When hP12-WB$_2$ (#194) is calculated with r²SCAN, the a-axis thermal pressure coefficient at room temperature is 4.2 MPa/K, the thermal pressure slope ∂P$_{th}$/∂T along b at room temperature is 4.2 MPa/K and the temperature derivative of thermal pressure in the c direction at room temperature is 6.1 MPa/K.
We ran r²SCAN on rhombohedral BiAlO$_3$ (#161) and found that its a-axis thermal pressure coefficient at room temperature is 3.3 MPa/K, its thermal pressure slope ∂P$_{th}$/∂T along b at room temperature is 3.3 MPa/K and its temperature derivative of thermal pressure in the c direction at room temperature is 2.3 MPa/K.